DFT results

Crystal, Space group, Case, Theory, DOS near EF (about ±0.4 eV) [states/eV per atom]
CoRh2ScC, P4/mmm, "Ni on the Co site, 1 of 6 replaced", HSE, 0.197
CeCo3B2, P6/mmm, "neutral Co vacancy, 36-atom cell", N12, 1.042
Al9Mg5, R-3m, "Zn on the Al site (site 1 of 3), 1 of 36 replaced", r²SCAN, 0.388
VTa8N9, R3m, distant pair, HSE, 0.030